formula & symmetry & theory & result \\
\hline
ZrW2CrMo2N6 & P312 & MACE-MPA-0 (machine-learned potential) & shear modulus (Hill average) 125.0 GPa; Young's modulus (Hill average) 331.8 GPa; elastic constant C11 441.3 GPa; elastic constant C12 206.4 GPa; elastic constant C13 234.7 GPa; elastic constant C33 742.4 GPa \\
ZnMgC$_2$N$_4$ & P2/m, #10 & DSH & calculated band gap 4.81 eV \\